DFT results

## IrAl (CsCl prototype), Σ3 (112)[1-10] symmetric tilt grain boundary, Ir on Al site, areal concentration: one antisite defect in every 0.88 nm²
r2SCAN meta-GGA results
remark: not checked against measurements
ΔE_seg for the lowest-energy segregation site, bulk IrAl substitutional reference (negative = attractive): -1.69 eV